First-principles data

PET-MAD-S 1.6 (machine-learned potential) gives Ca2Pb3Ga3 in P-4m2 (remark: without LO-TO splitting) a highest optical phonon frequency at Γ of 185 1/cm.
MACE-MPA-0 (machine-learned potential) gives hafnium tin telluride (HfSnTe4) in I-4 (remark: without LO-TO splitting) a highest optical phonon frequency at Γ of 166 1/cm.